barium indate (C2/c), neutral missing In atom, supercell of 36 atoms
functional: PBEsol+D3
total spin moment m$_{s}$ of the cell: 3 μ_B
maximum spin magnetic moment on a single atom: 0.814 μ_B